First-principles data

AlH2* + NiCl2* → AlH2Cl* + NiCl* step on the (100) surface of NiAl with Al termination by rev-vdW-DF2 (remark: this method puts whole depositions too far uphill) => ΔEr (each adsorbed species calculated separately) 0.04 eV
the reaction 19/7 Mo5Si3(s) + Mo((CH3)3CN)2(N(CH3)2)2(g) → 18/7 MoSi2(s) + Si3N4(s) + 12 MoC(s) + 15 H2(g) by optB88-vdW//rev-vdW-DF2 (remark: this method missed its lab check, putting depositions too far uphill) => E_elec(products) − E_elec(reactants) -3.96 eV, reaction free energy at 200 °C with each gas at 1 bar -14.14 eV, reaction free energy at 300 °C with each gas at 1 bar -15.53 eV, reaction free energy at 400 °C with each gas at 1 bar -16.98 eV
PtSSe-on-PtS2 bilayer, AbC AbC stacked, with the PtSSe layer ordered Se-Pt-S upward, sites lettered from the bottom, anions in capitals, strained to a common lattice by optB86b-vdW (remark: not checked against measurements) => valence band edge referenced to the upper vacuum level -6.162 eV, E_CBM − E_vac (top side) -5.356 eV
cubic CoSi2 (Fm-3m), additional atom of silicon, having taken the site of one Co, which it pushed off by PBEsol + dilute-defect thermodynamics (remark: not checked against measurements) => effective defect formation energy in the stoichiometric compound at low temperature 1.26 eV
cubic Ta (Im-3m), random substitution of tantalum by indium, 3.0 per 100 lattice sites by r2SCAN on PBEsol geometries => DOS at EF 1.1 states/(eV atom)
SiHMe3 adsorbed on bare Cu2O(111), coverage 0.81 per nm², reacted: split into SiC3H9 (on O) and OH (with O from the surface, unbound), 1 Si-H bond opened by ωB97M-V//r2SCAN+rVV10 (remark: not checked against measurements; other products may be lower) => reactive adsorption energy E_ads vs. gas-phase adsorbate (more negative = stronger binding) -2.09 eV
polar orthorhombic (Pca21) HfO2 with La on 6.25% of the cation sites and compensating vacancies on 1.56% of the O sites, (111) film at +1% biaxial strain, one quasi-random Hf30La2O63 cell, uniform polarization reversal with the polar and spacer layers swapping roles by DFT-PBEsol (remark: not checked against measurements; the band's highest image may be no saddle) => energy barrier for polarization reversal 71.1 meV per formula unit
Cu (Fm-3m), randomly placed Re atoms on Cu sites, 2.9 per 100 lattice sites, atoms at rest, averaged over directions by r2SCAN + Kubo-Greenwood on PBEsol geometries => residual (zero-temperature) resistivity 37.5 μΩ·cm, ρ_res/c (c = defect concentration) 13 μΩ cm per % of sites
rutile SnO2 (P42/mnm), vacancy–tantalum defect pair (VSn–TaSn), charge -2, spin 1/2, about C1 symmetry, nucleus: Ta with 6 O at 1.82 to 2.15 Å, part of the defect, 5.03 Å from the atom with the most spin by DFT-HSE06 (remark: transition-metal guests' couplings missed their lab check; the PAW potential made test molecules' isotropic parts too large; the isotropic part lacks core polarization; in a test radical the isotropic part was over 25% off the all-electron value) => isotropic hyperfine coupling constant of ¹⁸¹Ta -0.04 MHz
Ge (Fd-3m), ordered alloy formed by replacing 1 out of every 16 Ge atoms with C, neutral Ge15C cell of symmetry F-43m, in shear on (111) along [11-2], other stresses relaxed by DFT-PBEsol => shear component of the Cauchy stress at an imposed shear strain of 21% 4.26 GPa, shear component of the Cauchy stress at an imposed shear strain of 24.5% 4.21 GPa, shear component of the Cauchy stress at an imposed shear strain of 28% 4.08 GPa
CuAu-I ordered InGaAs2, iron at the gallium position (FeGa), an ordered alloy, in its lowest form at each charge by DD-r2SCAN (remark: not checked against measurements) => charge-state transition level (0/−) referenced to the VBM 0.46 eV, rate of change with pressure of ET − EV for the (0/-1) level 3 meV/GPa, rate of change with pressure of EC − ET for the (0/-1) level 97 meV/GPa
HfZrO4 (P21), bromine at the oxygen position (BrO), an ordered alloy, on the 2a site with 2 Zr + 1 Hf + 1 O neighbours at a mean 2.21 Å by DD-RSH-CAM (remark: this charge state isn't settled) => nearest-neighbor Br-Zr distance (charge state -2) 2.50 angstrom, off-center displacement of Br (charge state -2) 0.31 angstrom, nearest-neighbor Br-Zr distance (charge state -3) 2.50 angstrom, off-center displacement of Br (charge state -3) 0.29 angstrom
F/Mo(211) (single adatom) by transition-state theory on r2SCAN+rVV10 (remark: this method missed its lab check on barriers; the slab's magnetism may be an artefact) => per-path rate constant for hopping in the direction with the second-lowest barrier at 25 °C 4.2e-07 s⁻¹, per-path rate constant for hopping in the direction with the second-lowest barrier at 100 °C 0.0031 s⁻¹, per-path rate constant for hopping in the direction with the second-lowest barrier at 250 °C 83 s⁻¹, per-path rate constant for hopping in the direction with the second-lowest barrier at 400 °C 24000 s⁻¹
amorphous In-Ga-Zn oxide (In:Ga:Zn = 2:3:1), O atom (bonded to 2 Ga and 1 Zn; 3.17 Å from the defect) at an O vacancy holding one H (charge +1; as H on metal; the missing O was bonded to 1 In, 2 Ga and 1 Zn; nearest metals Ga at 2.0 Å, Zn at 2.1 Å, In at 2.3 Å, Ga at 2.4 Å and Ga at 3.4 Å) by HSE06 on r2SCAN geometries (remark: such values missed their lab check; a learned potential made the glass; includes a lasting rearrangement of the glass) => electric quadrupole coupling constant C_Q of the O-17 nucleus 5.45 MHz
gaseous Zr(NMe2)3(OSiH3)⁻, doublet, anion of: tris(dimethylamido)(siloxo)zirconium by ωB97X-D3(BJ) (remark: the ion is at best metastable) => widest angle at zirconium between Zr–N and Zr–O bonds 133 degrees
(-111) facet of monoclinic ZrO2, bare before replacement of O by 2 Cl at 3.0 nm⁻², recoil ejection of Zr from the surface, kick along the outward normal to the Zr atom, which has 4 Zr-O and 2 Zr-Cl bonds to the surface and lies 2.35 Å below the highest atom, 1.33 nm² cell at 0 K, one trajectory after a recoil of 20.5 eV by r2SCAN molecular dynamics (remark: may be off, as the trajectory didn't conserve energy well) => potential energy gain after 112.32 fs 11.40 eV, potential energy gain after 172.08 fs 12.46 eV, potential energy gain after 208.84 fs 12.97 eV, potential energy gain after 244.15 fs 13.54 eV, potential energy gain after 285.1 fs 12.27 eV
Si-Ge bond oxidation of the SiGe model cluster Si(GeH3)2(OH)-GeH3 by aqueous peroxyacetic acid/HF, 3 further explicit waters, etchant at 1 mol/L, its parts already together, multistep oxidation by ωB97M-V/SMD//B3LYP-D4 (remark: this method missed its lab check; ωB97M-V's barriers for Ge and SiGe are far above those from measured etch rates) => gas-phase electronic energy component of the Gibbs free energy of activation at 25 °C 12.4 kJ/mol, continuum solvation correction ΔΔG_solv to the free-energy barrier at 25 °C 13.2 kJ/mol, zero-point correction to the Gibbs free energy barrier at 25 °C -0.1 kJ/mol, thermal enthalpy contribution to ΔG‡ at 25 °C -1.9 kJ/mol, entropy term (-TΔS) of the free energy barrier at 25 °C 61.6 kJ/mol
amorphous In-Ga-Zn-O (In:Ga:Zn = 1:3:6), Zn atom (bonded to 4 O; 3.27 Å from the defect) at an O vacancy holding one H (charge -1; as H on metal; the missing O was bonded to 1 Ga and 3 Zn; nearest metals Zn at 1.7 Å, Ga at 1.8 Å, Zn at 2.1 Å, Zn at 2.1 Å and Ga at 3.4 Å) by DFT-r2SCAN (remark: such values missed their lab check; a learned potential made the glass; it may ionize in a larger cell; metals trap two of the electrons, and in HSE06 such forms are almost never as stable as charge +1) => zinc-67 quadrupolar coupling C_Q -18.2 MHz, EFG asymmetry parameter η 0.75
zinc-blende InP (F-43m), Cd on In's site next to Si on In's site, charge 0, Cs symmetry, local vibrational mode: the 8th highest of 8 found about its light atoms, in a phonon gap by DFT-r2SCAN (remark: its lab check passed, but had no case like this; further local modes may be missing) => harmonic vibrational frequency shift on substituting ³⁰Si for the defect's ²⁸Si -1.7 1/cm
monocation [Mn(C2O4)(H2O)4]⁺ in water solution, octahedral, quintet, ligand bound by 2 carboxyl O; ligand, in any protonation state: oxalate by ωB97M-V/SMD//B3LYP-D4 with no outer waters => Mn partial atomic charge (IAO) 1.71 e, net IAO partial charge on the bound oxalate -1.27 e, average IAO charge per water ligand 0.14 e, IAO partial charge of the most positively charged hydrogen atom 0.457 e, Mn spin population 3.90
the gas-phase protolysis MoI4 + H2O2 → Mo(OOH)I3 + HI by PW6B95-D3(BJ)//ωB97X-D3(BJ) (remark: the same calculation in ωB97M-V missed its lab check on transition metals' reaction enthalpies) => ΔH_rxn at 298 K 18.4 kJ/mol
third transition state in the aqueous cleavage of the Si-Si bond of SiH(OH)-Si on an edge of a ten-atom cage cut from silicon and capped with H, as on a (100) face (a cluster model of silicon) by F⁻ with NH4⁺, 3 further explicit waters, etchant at 1 mol/L, its parts already together, associative path; at this point: H transfer by ωB97M-V/SMD//B3LYP-D4 => IAO partial charge of the central Si 1.29 e, net atomic charge of the leaving Si from IAO population analysis -0.20 e
amorphous In-Ga-Zn-O (In:Ga:Zn = 2:1:2), O atom (of a hydroxyl; neighbours Zn at 1.96 Å (which has 4 O), Zn at 1.96 Å (4 O), Zn at 2.19 Å (5 O); H at 0.978 Å; 0.98 Å from the defect) at interstitial H (charge +1; as a hydroxyl; nearest metals Zn at 2.4 Å, Zn at 2.5 Å, Zn at 2.5 Å, In at 2.6 Å and In at 3.0 Å) by DFT-r2SCAN (remark: not checked against measurements; a learned potential made the glass; includes a lasting rearrangement of the glass; without the cell's charged background, about 0.2 eV higher per unit of positive charge; with the core hole its sign may differ) => ΔEB(O 1s, initial state) with respect to the pristine-film O average 0.65 eV, initial-state O 1s core-level binding energy shift relative to the same atom in the defect-free structure 0.26 eV
monoclinic HfO2, lithium–titanium defect pair (Li_{i}–Ti_{Hf}), net spin 1 μB at charge +2 and 0 μB at charge +1 by DD-r2SCAN (remark: the same atoms are lower as another defect; the host also self-traps holes; from an extrapolated curve; such barriers missed their lab check, and real ones can be far lower) => classical barrier to hole trapping by the defect in charge state +1, from configuration-coordinate curves 0.05 eV, activation barrier for capture of a hole at charge +1, Marcus model 0.06 eV